Computed values

When Co3TeO8 (R-3m, #166) is calculated with r²SCAN+rVV10, the formation enthalpy is -1.1 eV atom⁻¹.
When Mo17TcS36 (Amm2, #38) is calculated with HSE06+D3, the formation enthalpy is -0.9 eV atom⁻¹.
When Na3BiO3 (I-43m, #217) is calculated with r2SCAN, the formation enthalpy is -1.6 eV atom⁻¹.
We ran r2SCAN on Sc2HfCo4Ge2Si2 (Immm, #71) and found that its formation enthalpy is -0.7 eV atom⁻¹.
We ran r2SCAN on WGa3 (Immm, #71) and found that its formation enthalpy is 0.1 eV atom⁻¹.
When gallium sesquioxide (Pnma, #62) is calculated with PBEsol, the formation enthalpy is -1.9 eV atom⁻¹. When Ga2O3 (monoclinic, C2/m) is measured, the formation enthalpy is -1089.1 kJ/mol (298 K).
When La2(CO3)3 (R-3c) is calculated with HSE06, the formation enthalpy is -2.3 eV atom⁻¹. Measurements on La2(CO3)3 (phase not stated) find a formation enthalpy of -750.9 kcal/mol (298 K).
When La3Fe5O12 (Ia-3d, #230) is calculated with r²SCAN+U, the formation enthalpy is -2.5 eV atom⁻¹.
We ran r2SCAN on Ta6Au5C4 (P3m1) and found that its formation enthalpy is -0.5 eV atom⁻¹.
When BaYbO2 (R-3m, #166) is calculated with LDA, the formation enthalpy is -3.1 eV atom⁻¹.
We ran r²SCAN+U on PbCu2O4 (P4/mnc, #128) and found that its formation enthalpy is -0.7 eV atom⁻¹.
When YMg3BeB15 (Pm, #6) is calculated with r2SCAN, the formation enthalpy is -0.2 eV atom⁻¹.